DFT results

Crystal & Case & Method & Remark & ¹¹⁵In nuclear quadrupole coupling constant (C_Q) [MHz] & EFG asymmetry parameter η \\
\hline
amorphous-phase InGaZnO4 & In atom (with a share of the trapped electrons; neighbours O at 2.14, 2.19 and 2.25 Å; nearest metal In at 2.97 Å; 1.51 Å from the defect) at an O vacancy (charge 0; the missing O was bonded to 3 In and 1 Ga; nearest metals In at 1.5 Å, In at 2.1 Å, Ga at 2.5 Å, In at 2.8 Å and Ga at 3.5 Å) & LAK on r2SCAN geometries & such values missed their lab check, which had only other elements; a learned potential made the glass & -313 & 0.47 \\